At the vdW-DF2 level, Mg substituting for Nb (7-fold site) in Nb5Te4 (I4/m) (1 in 15) (remark: doubtful: it includes the strain energy of another functional's geometry) shows a substitution energy of -3.88 eV.